Q: What does r2SCAN meta-GGA give for N substituting for C (next to 3 Ta and 3 W) in TaWMo2C4 (space group P3m1) (1 in 16)?
A: The density of states within about 0.4 eV of the Fermi level is 0.295 states/eV per atom.

Q: What does DFT (PBEsol) give for the neutral oxygen vacancy (V<sub>O</sub>) (site 4 of 4) in lead hafnium titanium oxide Pb<sub>2</sub>HfTiO<sub>6</sub> (space group Cm) (30-atom cell, from the pure elements)?
A: The formation energy is 5.1 eV.

Q: What does HISS give for a neutral S vacancy (next to 2 Ti and 1 Zr) in a sheet of Zr2TiS6 (27-atom cell) (remark: doubtful)?
A: The calculated widest gap near the Fermi level is 1.216 eV and the calculated gap between filled and empty levels is 1.216 eV.

Task: estimate the vdW-DF-cx result for ZrTa2WC4 (space group I-4m2).
Answer: density of states within about 0.4 eV of the Fermi level 0.370 states/eV per atom

Task: estimate the OFR2 result for tetragonal Sr4Ti2MoRuO12 (space group #139) (remark: doubtful: it includes the strain energy of another functional's geometry).
Answer: formation energy -2.8 eV/atom

Task: estimate the r2SCAN meta-GGA result for oxygen on the nitrogen site (O<sub>N</sub>) (site 1 of 3) in zirconium niobium nitride ZrNb<sub>5</sub>N<sub>6</sub> (space group P-6m2) (1 in 24).
Answer: substitution energy -1.3 eV

Task: estimate the DFT (PBEsol) result for the (11-20) surface of Pb4SnSeTe4 (space group R-3m) (4.5 Å film).
Answer: electron affinity 3.6 eV

Q: What does r2SCAN meta-GGA give for hafnium dodecaboride (space group Fm-3m)?
A: The density of states within about 0.4 eV of the Fermi level is 0.097 states/eV per atom.

Task: estimate the HSE06 hybrid DFT result for phosphorus on the nitrogen site (P<sub>N</sub>) in NH<sub>4</sub>At (space group P-43m) (1 in 8).
Answer: substitution energy 2.1 eV

Q: What does r2SCAN meta-GGA give for the (10-11) surface of Hf10Ga6C (space group P-31m) (8.7 Å film)?
A: The surface energy is 2.1 J/m2.

Task: estimate the r2SCAN meta-GGA result for the neutral germanium vacancy (V<sub>Ge</sub>) (site 3 of 4) in Ge<sub>2</sub>Si<sub>3</sub>C<sub>2</sub> (space group Cm) (42-atom cell).
Answer: mean outward shift of the defect site's first shell of neighbours 0.346 Å and largest shift of a host atom 0.404 Å

Q: What does SCAN+rVV10 give for a (001) slab of scandium niobium germanide ScNbGe (space group P4/nmm) (14.8 Å film)?
A: The work function is 2.7 eV.

Task: estimate the r2SCAN meta-GGA result for the La-Au-Zn compound LaAu<sub>9</sub>Zn<sub>3</sub> (space group P-1).
Answer: density of states within about 0.4 eV of the Fermi level 0.325 states/eV per atom

Task: estimate the HSE06 hybrid DFT result for Cr4CoGaS8 (space group F-43m).
Answer: largest spin moment on one atom 2.940 μB

Q: What does r2SCAN meta-GGA give for the Mo-Pt-Ni-Cu compound Mo<sub>9</sub>PtNiCu (space group P4mm)?
A: The lattice constant a is 3.900 Å and the lattice constant c is 11.63 Å.

Task: estimate the DFT (PBEsol) result for a (101) slab of Ti-Cu-Al compound Ti<sub>5</sub>CuAl<sub>4</sub> (space group P4/mmm) (11.1 Å film).
Answer: work function 3.8 eV

Q: What does HSE06 hybrid DFT give for the neutral oxygen vacancy (V<sub>O</sub>) (site 4 of 10) in potassium chromium oxide K<sub>2</sub>Cr<sub>3</sub>O<sub>10</sub> (space group P2<sub>1</sub>/c) (60-atom cell)?
A: The calculated gap between filled and empty levels is 1.805 eV, the net spin moment of the cell is 2 μB and the largest spin moment on one atom is 0.865 μB.

Task: estimate the DFT-LDA result for a (110) slab of Heusler ZrCo<sub>2</sub>Al (10.6 Å film).
Answer: net magnetic moment 0.0 μB/atom

Task: estimate the DFT (PBEsol) result for platinum on the aluminum site (Pt<sub>Al</sub>) in Ti<sub>2</sub>AlC MAX phase (space group P6<sub>3</sub>/mmc) (1 in 8).
Answer: density of states within about 0.4 eV of the Fermi level 0.515 states/eV per atom

Q: What does SG4 give for a sheet of ScGe<sub>2</sub>Sb<sub>3</sub>Te<sub>8</sub> (space group Cm) (2 layers) (remark: doubtful)?
A: The work function is 4.4 eV.

Q: What does HSE06 hybrid DFT give for titanium on the zirconium site (Ti<sub>Zr</sub>) (site 4 of 4) in Zr<sub>4</sub>VCN<sub>4</sub> (space group Cm) (1 in 12)?
A: The density of states within about 0.4 eV of the Fermi level is 0.279 states/eV per atom.

Q: What does HISS give for a (100) slab of MgAg<sub>2</sub>GeSe<sub>4</sub> (space group I-4) (5.9 Å film) (remark: doubtful: it includes the strain energy of another functional's geometry)?
A: The surface energy is 0.4 J/m2.

Q: What does HSE06 hybrid DFT give for fluorine on the oxygen site (F<sub>O</sub>) (next to 2 Mn and 1 Pd) in a sheet of manganese palladium oxide MnPdO<sub>4</sub> (1 in 24) (remark: not the ground state)?
A: The ionization energy is 8.3 eV.

Q: What does PBEsol+DMFT give for a (110) film of Ta-Zn compound Ta<sub>8</sub>Zn (about 14 Å thick, with Nb for the outermost Ta)?
A: The largest lasting moment of a d shell in the paramagnet is 0.176 μB, the largest instantaneous moment of a d shell is 1.805 μB and the mass enhancement of the quasiparticles is 1.059.